Simulation summary

Rb4ClBr3 (Pm-3m), -2.4% uniaxial strain along [110] | BEEF-vdW | calculated electronic band gap 4.33 eV
cubic K2YO6I (Fm-3m, cubic) | DD-r2SCANH+SOC | calculated electronic band gap 5.86 eV